Computed values

Task: estimate the GGA-PBEsol result for AuAlO2 (space group Pna21).
Answer: lowest Γ-point phonon frequency excluding acoustic modes (imaginary reported as negative) 45.82 cm⁻¹, average high-frequency dielectric constant 4.610 and direction-averaged n(0) 2.147

Q: What does PET-OMat-S (machine-learned potential) give for NbIrTiAl (space group F-43m) (on the lattice of NbIrCuAl)?
A: The lowest Γ-point phonon frequency excluding acoustic modes (imaginary reported as negative) is 159.3 cm⁻¹.

Q: What does SevenNet-0 (machine-learned potential) give for monoclinic Al4 N2 P1 Sb1 (space group Pm)?
A: The lowest Γ-point phonon frequency excluding acoustic modes (imaginary reported as negative) is 81.42 cm⁻¹.

Q: What does HSE give for Ta3WCo2 (space group Fmm2) (+0.75% biaxial strain in the (001) plane)?
A: The lowest Γ-point phonon frequency excluding acoustic modes (imaginary reported as negative) is 83.12 cm⁻¹.